At the r²SCAN level, ordered Sr0.25Ca0.75O in Pm-3m shows an εs of 18.2. According to HSE06, ZrMoO5 in C2/c has an εs of 28.1. According to r2SCAN+rVV10, AsO2 in Pnma has an εs of 9.6. According to r²SCAN, Hf3ZrO8 in P-1 has an εs of 18.2. According to HSE06, AlVO3 in R-3 has an εs of 13.7. According to r²SCAN, Ga2SnO4 in Ama2 has an εs of 15.0. At the r²SCAN level, Bi2Si2O7 in C2/m shows an εs of 17.8. According to r²SCAN, Ba2ZnTeO6 in Fm-3m has an εs of 18.3.